DFT results

Formula, Space group, Case, Theory, Remark, Result
TiGeSi, Fdd2, "zirconium incorporated on the titanium sublattice, 25% Zr substitution", PW91, -, average DOS within approximately ±0.4 eV of the Fermi level 0.360 states/eV per atom
InGaAl2P4, P3m1, -, PBE, -, theoretical largest energy gap near the Fermi level 1.150 eV; theoretical gap between the highest occupied and lowest unoccupied levels 1.150 eV
AlPO4, I-4, "(100) surface, 7.6 Å film", PBEsol, -, average nearest-neighbor distance 1.582 angstrom; slab thickness d between the centres of the outermost atoms 6.770 angstrom; shortest interatomic distance d_min 1.460 angstrom
chalcopyrite ZnSiAs2, I-42d, "(110) slab, 7.9 Å slab", RPBE, -, VBM depth below vacuum 4.98 eV
TaNbWS6, Cm, -, PBE+D3(BJ), "doubtful: the average over energy may be far from the value at the Fermi level itself, and can even change the other way", average DOS within approximately ±0.4 eV of the Fermi level 0.378 states/eV per atom
IrPtSi2, Pmn21, "(100) slab, 5.3 Å slab", PBEsol, -, surface formation energy 2.13 J/m^2
ordered AlP0.5Sb0.5, Pmm2, -, PET-OMat-S (machine-learned potential), -, Voigt–Reuss–Hill shear modulus 34.87 GPa; Hill-averaged Young's modulus 87.92 GPa; Voigt-Reuss-Hill Poisson ratio ν_VRH 0.261; empirical-model Hv 5.265 GPa; isotropic aggregate VP 5.614 km s⁻¹; vt (polycrystal) 3.194 km s⁻¹
HgGeSe2, Pmn21, "(100) slab, 3.9 Å slab", PBEsol, -, electron affinity χ 5.28 eV
ScBiSb2Se2Te4, -, isolated sheet, vdW-DF-cx, doubtful: it includes the strain energy of another functional's geometry, alloy formation energy referenced to the corresponding BiSbSeTe2 and ScSbSeTe2 sheets 14.13 meV/atom
Ga6Se3Te2S, -, "neutral Se vacancy (site 2 of 2) in a sheet, 36-atom cell, from the pure elements", WC, doubtful: it includes the strain energy of another functional's geometry, formation energy E_f 2.88 eV
Ba2ZrTaO6, Cmmm, "potassium incorporated on the barium sublattice, 1 of 6 replaced", r2SCAN, -, average DOS within approximately ±0.4 eV of the Fermi level 0.159 states/eV per atom
PtZnSn2, P-3m1, "(10-10) slab, 7.6 Å slab", PBEsol, -, average DOS within approximately ±0.2 eV of the Fermi level 0.610 states/eV per atom
NiCu2, Immm, "(100) surface, 3.7 Å film", r2SCAN, -, average DOS within approximately ±0.2 eV of the Fermi level 0.509 states/eV per atom; spin polarisation of the electronic states near the Fermi level -35.51 %; maximum site-projected spin moment 0.678 μ_B
WMn2B4, Immm, -, PBEsol, -, magnetic moment 0.51 μB per atom
ordered Sn0.5Si0.5O2, P2, -, RPBE, -, ⟨ε∞⟩ 2.975
InGaZnO4, R3m, "(11-20) slab, 5.0 Å slab", PBE, -, VBM depth below vacuum 5.86 eV